Calculated properties

Formula; Case; Theory; Remark; Result
beta-Si₃N₄; germanium–hydrogen complex (Ge_{Si}–Hᵢ), charge state +1; DFT (r2SCAN); such values missed their lab check; "initial-state N 1s binding-energy shift from the perfect crystal (one atom 3.3 Å from the defect's centre) 0.66 eV; initial-state N 1s binding-energy shift from the perfect crystal (one atom 3.7 Å from the defect's centre) 0.57 eV"
wurtzite GaN; tin incorporated on the gallium sublattice (SnGa), charge state +1; DFT (r2SCAN); such values missed their lab check; "initial-state N 1s binding-energy shift from the perfect crystal (mean over 3 atoms 2.0 Å from the defect's centre) 0.82 eV; initial-state N 1s binding-energy shift from the perfect crystal (one atom 2.1 Å from the defect's centre) 0.83 eV; initial-state N 1s binding-energy shift from the perfect crystal (one atom 3.2 Å from the defect's centre) 0.52 eV"
sinoite (Si₂N₂O); titanium incorporated on the silicon sublattice (TiSi), charge state 0; DFT (r2SCAN); such values missed their lab check; "initial-state N 1s binding-energy shift from the perfect crystal (one atom 3.6 Å from the defect's centre) 0.04 eV; initial-state N 1s binding-energy shift from the perfect crystal (one atom 5.0 Å from the defect's centre) 0.09 eV"
2H-AlN; aluminum on the nitrogen site (AlN), charge state -2; DFT (r2SCAN); such values missed their lab check; "initial-state N 1s binding-energy shift from the perfect crystal (mean over 4 atoms 3.2 Å from the defect's centre, the lower in value of 2 sorts there) -1.13 eV; initial-state N 1s binding-energy shift from the perfect crystal (one atom 3.2 Å from the defect's centre, the higher in value of 2 sorts there) -1.08 eV; initial-state N 1s binding-energy shift from the perfect crystal (mean over 4 atoms 3.3 Å from the defect's centre, the lower in value of 2 sorts there) -1.15 eV; initial-state N 1s binding-energy shift from the perfect crystal (mean over 3 atoms 3.3 Å from the defect's centre, the higher in value of 2 sorts there) -1.07 eV"